Simulation summary

With GGA-PBEsol, we obtain for a silicon atom occupying an arsenic lattice site (site 2 of 2) in ordered K$_{0.5}$Na$_{0.5}$MgAs (No. 25) (-1.5% (100) epitaxial strain, dopant fraction 1/8) a substitution energy of 2.37 eV. With r²SCAN, we obtain for a nitrogen atom occupying a sulfur lattice site (site 2 of 5) in ordered Hg$_{0.4}$Zn$_{0.6}$S (No. 8) (1 in every 15 substituted) a lattice constant a of 6.696 Å, a lattice constant b of 3.865 Å, a lattice constant c of 16.50 Å, a mean distance from the doped site to its 4 nearest neighbours of 1.965 Å and a change in volume per atom of -3.736 %.